Computed values

| Crystal | System | Functional | Remark | Result |
|---|---|---|---|---|
| H-covered Si0.5Ge0.5(100)-(2×1) in which both atoms of every dimer carry one H each | reaction Si-H* + MoCl5 → Si-MoCl4* + HCl, 1.22 nm² surface unit cell | r²SCAN+rVV10 | one random arrangement of the alloy | H–Cl separation at the saddle point for the bond that forms 1.58 Å; Mo–Si separation at the saddle point for the bond that forms 2.82 Å; Si–H separation at the saddle point for the bond that breaks 1.82 Å; lower bound on the saddle-point imaginary frequency 299 cm⁻¹ |
| aminated monoclinic HfO2(001), with 3.8 bridging NH2 and 3.8 bridging OH per nm² | reaction N-H* + MoO2Cl2 → N-MoO2Cl* + HCl, 1.06 nm² cell | r²SCAN+rVV10 | the slab has a lower form | H–Cl separation at the saddle point for the bond that forms 1.38 Å; Mo–N separation at the saddle point for the bond that forms 2.11 Å; N–H separation at the saddle point for the bond that breaks 1.70 Å; Mo–Cl separation at the saddle point for the bond that breaks 3.66 Å; lower bound on the saddle-point imaginary frequency 173 cm⁻¹; zero-point energy correction to the transition-state energy relative to the separated reactants -0.10 eV |
| TiN(111) covered by a full O layer sitting where the next N layer would be, one-third H-terminated, with the O-MoOCl3* formed by O-H* + MoOCl4 → O-MoOCl3* + HCl | reaction MoOCl3* + H2 → MoHOCl2* + HCl, 0.93 nm² surface unit cell | r²SCAN+rVV10 | the precursor's own reaction is doubtful; the reference surface relaxed to a lower form | H–Cl separation at the saddle point for the bond that forms 1.56 Å; Mo–H separation at the saddle point for the bond that forms 1.81 Å; transition-state distance of the cleaved H-H bond 1.01 Å; Mo–Cl separation at the saddle point for the bond that breaks 3.03 Å; lower bound on the saddle-point imaginary frequency 257 cm⁻¹; zero-point energy correction to the transition-state energy relative to the separated reactants 0.09 eV |
| hydroxylated rutile SnO2(110), with 4.7 terminal OH and 4.7 bridging OH per nm² | reaction O-H* + MoO2Cl2 → O-MoO2Cl* + HCl, 1.29 nm² cell | r²SCAN+rVV10 | sensitive to the slab's thickness | H–Cl separation at the saddle point for the bond that forms 1.44 Å; Mo–O separation at the saddle point for the bond that forms 1.95 Å; O–H separation at the saddle point for the bond that breaks 1.40 Å; Mo–Cl separation at the saddle point for the bond that breaks 2.78 Å; lower bound on the saddle-point imaginary frequency 504 cm⁻¹; zero-point energy correction to the transition-state energy relative to the separated reactants -0.15 eV |